Calculated properties

At the HLE16 level, Cu2ScAlCl8 [C2] shows a mean electronic dielectric constant ε∞ of 2.672 and a zero-frequency electronic refractive index (directional average) of 1.635. At the r2SCAN meta-GGA level, orthorhombic RhCu3 [Pmmm] (on the lattice of AuCu3) shows a magnetic moment of 0.17 μB per atom. At the DFT (PBEsol) level, PbLaAgSeTe2 [Cmcm] shows a formation energy of -0.84 eV atom⁻¹. According to HSE06 hybrid DFT, Ca4Nb2S9 [P63/m] has a calculated smallest direct gap of 2.478 eV.